MgGa2GeN4 (Pmn21), (100) surface by DFT-r2SCAN -> surface energy σ 1.94 J m⁻²
Ga5GdIr (P4/mmm) by DFT-r2SCAN -> mean atomic volume 18.3 Å³ per atom